DFT results

N<sub>4</sub>OY<sub>5</sub> (space group No. 71) by r2SCAN => electric field gradient (EFG) V<sub>zz</sub> at oxygen nuclei 0.58 ×10²¹ V/m², asymmetry parameter of the electric field gradient at O 0.01, O quadrupolar coupling magnitude 0.359 MHz, frequency of the uppermost O NQR line 0.108 MHz
Bi<sub>6</sub>HfO<sub>16</sub>P<sub>2</sub> (space group No. 5) by HSE06 => calculated band gap 4.11 eV
InIrSe<sub>3</sub> (space group No. 5) by r²SCAN+rVV10 => In 5s orbital occupancy per atom 1.1, occupied In 5s band center relative to the valence band maximum -5.29 eV, In 5p orbital occupancy per atom 1.5, Ir 5d orbital occupancy per atom 7.7, occupied Ir 5d band center relative to the valence band maximum -2.49 eV, Se 4p orbital occupancy per atom 4.4
Au<sub>7</sub>GaSr<sub>2</sub> (space group No. 115) by r2SCAN => volume-normalized absorption cross section of a small nanosphere in water (400–700 nm) 30 μm²/μm³, volume-normalized absorption cross section of a small nanosphere in water (700–1350 nm) 5.0 μm²/μm³
Al<sub>3</sub>PtSn<sub>2</sub>Y<sub>3</sub> (space group No. 189) by r2SCAN => bare intraband plasma frequency ħω_p 3.30 eV, lowest unscreened intraband plasma energy over electric-field directions 2.73 eV, lowest plasmon energy 14.37 eV, total solar absorptance of an opaque surface 50 %, fraction of daylight transmitted by a 10-nm-thick film 21 %, energy width ΔE of the hyperbolic window 0.00 eV
Ba2RuOsO6 (space group R-3m) by r2SCAN => Fermi-level DOS projected onto Ba 5d orbitals (per eV per Ba atom) 0.050, Fermi-level DOS projected onto Ru 4d orbitals (per eV per Ru atom) 0.94, Fermi-level DOS projected onto Os 5d orbitals (per eV per Os atom) 0.67, Fermi-level DOS projected onto O 2p orbitals (per eV per O atom) 0.13
Al<sub>3</sub>Ni<sub>4</sub>Sc<sub>2</sub> (space group No. 64) by r2SCAN => resistivity × MFP, worst axis 19.6 ×10⁻¹⁶ Ω m²
BaLaRhSr<sub>2</sub> (space group No. 123) by r2SCAN (remark: metallic, and in good metals electrons carry most of the heat) => B/G 1.87, v<sub>l</sub> 3.00 km/s, transverse elastic wave velocity v<sub>t</sub> 1.68 km/s, average acoustic velocity 1.87 km/s, Debye temperature θ<sub>D</sub> 159 K, minimum lattice contribution to the thermal conductivity 0.29 W m⁻¹ K⁻¹
CuInN<sub>2</sub>Zr<sub>4</sub> (space group No. 187) by r2SCAN => reflectivity for light of wavelength 450 nm 49 %, reflectivity for light of wavelength 550 nm 47 %, reflectivity for light of wavelength 633 nm 51 %, reflectivity for light of wavelength 650 nm 52 %
Hf2VPt (space group P4/mmm) by r2SCAN => density of states at the Fermi level 0.66 per eV per atom
Ti2AgGa3 (space group Imm2) by r2SCAN => bare intraband plasma frequency ħω_p 2.26 eV, lowest unscreened intraband plasma energy over electric-field directions 1.71 eV, lowest plasmon energy 15.11 eV, total solar absorptance of an opaque surface 48 %, fraction of daylight transmitted by a 10-nm-thick film 27 %, energy width ΔE of the hyperbolic window 0.00 eV
CaFeNiO<sub>9</sub>P<sub>2</sub> (space group No. 62) by HSE06 => calculated band gap 1.72 eV
CsSnVBr6 (space group P312) by r²SCAN+U+rVV10 => Cs 5p orbital occupancy per atom 6.0, occupied Cs 5p band center relative to the valence band maximum -8.02 eV, Sn 5s orbital occupancy per atom 1.7, occupied Sn 5s band center relative to the valence band maximum -5.71 eV, Sn 5p orbital occupancy per atom 1.6, V 3d orbital occupancy per atom 3.6
Hg<sub>2</sub>SiTe<sub>4</sub> (space group No. 121) by r²SCAN+rVV10 => valence-band hole effective mass within the ab plane 0.52 m_e, m<sub>h</sub>* (∥ c) 0.58 m_e
MgRh<sub>4</sub>SnZn<sub>2</sub> (space group No. 166) by r2SCAN => bulk modulus K 173 GPa
AlCo<sub>3</sub>Zr<sub>2</sub> (space group No. 194) by r2SCAN => reflectivity for light of wavelength 450 nm 60 %, reflectivity for light of wavelength 550 nm 61 %, reflectivity for light of wavelength 633 nm 60 %, reflectivity for light of wavelength 650 nm 61 %
AgNb<sub>4</sub>P<sub>2</sub>S<sub>20</sub> (space group No. 15) by r²SCAN+rVV10 => first-neighbor distance r(P–S) 2.00 angstrom, first-neighbor distance r(S–S) 2.03 angstrom, first-neighbor distance r(Ag–S) 2.39 angstrom, first-neighbor distance r(Nb–S) 2.47 angstrom
CsGa<sub>7</sub> (space group No. 166) by r2SCAN => Fermi-level DOS projected onto Ga 4s orbitals (per eV per Ga atom) 0.092, Fermi-level DOS projected onto Ga 4p orbitals (per eV per Ga atom) 0.13
CeHN<sub>2</sub>U (space group No. 129) by r2SCAN => DOS(E<sub>F</sub>) (with SOC) 0.83 per eV per atom
Pd4Se (space group P-421c) by r2SCAN (remark: metallic, and in good metals electrons carry most of the heat) => electronic thermal conductivity κ<sub>e</sub> at 300 K estimated using the Wiedemann-Franz law 14 W m⁻¹ K⁻¹, B/G 3.85, v<sub>l</sub> 4.36 km/s, transverse elastic wave velocity v<sub>t</sub> 1.91 km/s, average acoustic velocity 2.16 km/s, Debye temperature θ<sub>D</sub> 256 K, minimum lattice contribution to the thermal conductivity 0.72 W m⁻¹ K⁻¹
AlGe (space group No. 44) by r2SCAN => Fermi-level DOS projected onto Al 3p orbitals (per eV per Al atom) 0.096, Fermi-level DOS projected onto Ge 4s orbitals (per eV per Ge atom) 0.017, Fermi-level DOS projected onto Ge 4p orbitals (per eV per Ge atom) 0.25
FePt5 (space group P4/mmm) by r2SCAN => V/N 14.9 Å3/atom
Y3Ni4Ga4 (space group Immm) by r2SCAN => density of states at the Fermi level 0.66 per eV per atom
Mg3Pt2Si4 (space group C2/m) by r2SCAN => 11 component of the elastic stiffness tensor in Voigt notation 183 GPa, 12 component of the elastic stiffness tensor in Voigt notation 69.0 GPa, 13 component of the elastic stiffness tensor in Voigt notation 91.8 GPa, 22 component of the elastic stiffness tensor in Voigt notation 198 GPa, 23 component of the elastic stiffness tensor in Voigt notation 88.1 GPa, 33 component of the elastic stiffness tensor in Voigt notation 122 GPa
Ti3Ir2Pt (space group Cmmm) by r2SCAN => average Bader volume per Ti atom 9.2 Å³, average Bader volume per Ir atom 20.8 Å³, average Bader volume per Pt atom 20.9 Å³
BiInS (space group Pnma) by r²SCAN+rVV10 => shear modulus of elasticity 17.9 GPa, E 45.1 GPa, Poisson coefficient 0.26, ρ 6.84 g/cm^3, bulk modulus B 28.9 GPa, universal elastic anisotropy (A<sub>U</sub>) 1.3
C<sub>6</sub>H<sub>26</sub>As<sub>2</sub>Mn<sub>3</sub>N<sub>8</sub>S<sub>6</sub> (space group No. 2) by r²SCAN+rVV10 => saturation magnetization 0.11 T
Ti4MnRh (space group P4/mmm) by r2SCAN => largest sphere-integrated spin magnetic moment 1.89 Bohr magnetons
F<sub>4</sub>GaV (space group No. 15) by HSE06 => calculated band gap 2.55 eV
AuIr<sub>4</sub>Sc<sub>5</sub> (space group No. 123) by r2SCAN => Sc 3d orbital occupancy per atom 1.9, band center ε_3d − E<sub>F</sub> of occupied Sc states -2.86 eV, Ir 5d orbital occupancy per atom 8.1, band center ε_5d − E<sub>F</sub> of occupied Ir states -3.03 eV, Au 5d orbital occupancy per atom 9.6, band center ε_5d − E<sub>F</sub> of occupied Au states -5.24 eV
AuInMg (space group No. 189) by r2SCAN => reflectivity for light of wavelength 450 nm 70 %, reflectivity for light of wavelength 550 nm 66 %, reflectivity for light of wavelength 633 nm 64 %, reflectivity for light of wavelength 650 nm 64 %
Ba3Bi4 (space group Cmcm) by r²SCAN+rVV10 => reflectivity for light of wavelength 450 nm 47 %, reflectivity for light of wavelength 550 nm 45 %, reflectivity for light of wavelength 633 nm 48 %, reflectivity for light of wavelength 650 nm 47 %